MACE-MPA-0 (machine-learned potential) gives monoclinic LaAlTa2O8 (No. 8) an average volume per atom of 14.8 A^3/atom.
PBEsol predicts that MnCoAl2 (P4/mmm) has a lattice constant a of 2.795 angstrom, a c of 6.105 angstrom, a calculated density of 5.842 g/cm3, a mean distance to the closest neighbouring atom of 2.468 angstrom and a minimum distance between any two atoms of 2.438 angstrom.